formula & space group & functional & result \\
\hline
LiH$_2$At & Cmcm, No. 63 & r²SCAN+rVV10 & formation energy from the elements -0.56 eV atom⁻¹ \\
VCs$_2$Br$_5$Cl & Fmm2, No. 42 & HSE06 & max abs(m) in V atomic spheres 0.99 Bohr magnetons \\
Mg2CoF6 & R3 & HSE06 & calculated smallest valence-to-conduction band separation at the same k-point 5.29 eV \\
ReEr$_2$C$_2$ & Pnma, No. 62 & r2SCAN & formation energy from the elements -0.60 eV atom⁻¹ \\